Formula, Symmetry, Case, Functional, Remark, Specific surface energy [J/m²]
(010)-oriented CoNiGeSi surface, "Pmn2_1, orthorhombic", 15.8 Å thick film, r2SCAN meta-GGA, -, 2.32
(110)-oriented antifluorite Mg2Si surface, -, 6.7 Å thick film, RPBE, doubtful: it includes the strain energy of another functional's geometry, 0.80
(001)-oriented zeta-Fe2N surface, -, 4.7 Å thick film, DFT (PBE), -, 1.37
Li-Cu-Ag-Al compound Li4Cu2AgAl, "R-3m, rhombohedral", "(11-20)-oriented surface, 4.2 Å thick film", DFT (PBEsol), -, 0.59